First-principles data

Co5NiS8 (I-4m2)
functional: PBEsol
N(E) within ~0.4 eV of EF: 0.585 states/eV per atom

VPt3 (0001) (P6_3/mmc, no. 194), film thickness 6.7 Å
functional: MEAM (force field)
specific surface energy: 2.00 J/m2

indium gallium zinc oxide (R3m, no. 160), platinum on the zinc site, sublattice concentration 1/4
functional: HSE06
a-axis lattice constant: 3.343 angstrom
lattice parameter c: 25.35 angstrom
average distance from the dopant site to its 4 nearest neighbors: 2.041 angstrom
relative change in mean atomic volume: 1.643 %

PdNi3Ga3Al (R3, no. 146), neutral interstitial carbon atom, 32-atom supercell
functional: HISS
N(E) within ~0.4 eV of EF: 0.155 states/eV per atom